According to PBEsol, K2TlScBr6 in Fm-3m, no. 225 (at p = 4 GPa) has a conduction-band effective mass of 0.88 m_0. According to PBE, CoPd in Pm-3m has an electronic density of states near the Fermi level (within about 0.2 eV) of 1.609 states/eV per atom, a mean carrier speed at the Fermi energy of 2.396 10⁵ m/s, a spin polarisation near the Fermi level of -87.82 % and a maximum atom-resolved spin moment of 1.980 Bohr magnetons. Experimentally, CoPd (phase not stated) has an ordered moment of 1.97 μB (for Co, neutron diffraction).